compound, case, theory, remark, result
the reaction Ta(CH3)(NH)Cl2* → Ta(NH)Cl2* + CH3* on N-terminated ε-TaN(10-11), -, harmonic transition-state theory on r²SCAN+rVV10//rev-vdW-DF2, "the same calculation in rev-vdW-DF2 missed its lab check on barriers; the barrier may be far too high, as the path may not begin at the reactant's lowest pose; DFT didn't follow the whole path", "log10 of the forward rate constant in s⁻¹ (200 °C) 5.5; log10 of the forward rate constant in s⁻¹ (300 °C) 6.7; log10 of the forward rate constant in s⁻¹ (400 °C) 7.6; log10 of the backward rate constant in s⁻¹ (300 °C, per site at unit coverages) 0.5"
(11-20) face of alpha-AlF3, "reaction AlBr* + 2 F* → Al vacancy + AlF2Br(g) at a top Al atom (originally bonded to 5 F), lateral cell area of 1.39 nm²", RPBE//r²SCAN+rVV10, not checked against measurements, desorption energy of the etch product 2.00 eV
4H-SiC, "defect pair of magnesium on the silicon site and scandium on the silicon site (MgSi–ScSi), 4H polytype, charge 0, spin 3/2, on the hexagonal site of Si and the quasi-cubic site of Si, about Cs symmetry, nucleus: C with 3 Si at 1.85 to 1.86 Å and 1 Mg at 2.11 Å, 3.29 Å from the atom with the most spin, mean of 2 alike", r²SCAN on HSE06 geometries, the ground state is unsure; in a test radical the isotropic part was over 25% off the all-electron value, isotropic ¹³C hyperfine coupling a 18.5 MHz; axial ¹³C hyperfine coupling b (A∥ = a + 2b) 12.0 MHz
amorphous In-Ga oxide (In:Ga = 3:1), "In atom (bonded to 6 O; 3.38 Å from the defect) at an O vacancy with one H 3.2 Å away (charge -1; as H on metal; the missing O was bonded to 4 In; the metals nearest to the vacant site are In at 1.8 Å, In at 1.8 Å, In at 2.4 Å, In at 3.8 Å and In at 3.8 Å)", HSE06 on r²SCAN geometries, "such values missed their lab check, which had only other elements; a learned potential made the glass; metals trap two of the electrons, and in HSE06 such forms are almost never as stable as charge +1", quadrupole coupling C_Q of ¹¹⁵In -268 MHz